Computed values

r2SCAN+U gives Ag2 Co2 F7 (I4_1/amd, tetragonal) a principal EFG component V_zz at the Ag site of -2.33 ×10²¹ V/m², a η of the EFG at Ag of 0.66, a principal EFG component V_zz at the Co site of 10.6 ×10²¹ V/m², a η of the EFG at Co of 0.54, an unsigned quadrupole coupling constant (QCC) of Co of 107 MHz and a highest nuclear quadrupole resonance frequency of cobalt of 22.3 MHz. DFT (r2SCAN) gives Pt3 Sb4 U3 (I-43d, cubic) a number of electrons in occupied 5s states per Sb atom of 1.5, a band center ε_5s − E_VBM of occupied Sb states of -9.50 eV, a number of electrons in occupied 5p states per Sb atom of 3.3 and a band center ε_5p − E_VBM of occupied Sb states of -2.99 eV. r2SCAN+rVV10 predicts that Ag1 Br6 Hg2 Li1 (R-3, rhombohedral) has an electron DOS mass m_de of 0.35 m0, an effective density of states for electrons at T = 300 K of 5.1e+18 per cm³, an energy offset of the second conduction band from the first of 0.70 eV, an effective mass of holes of 2.3 m0, a hole density-of-states effective mass of 4.9 m0 and an effective density of states in the valence band at 300 K of 2.7e+20 per cm³. DFT (r2SCAN) gives Ir1 La1 Pd1 Sn2 (P4/nmm, tetragonal) a C_abs/V of a small sphere in water (400–700 nm) of 23 μm²/μm³ and a C_abs/V of a small sphere in water (700–1350 nm) of 7.0 μm²/μm³.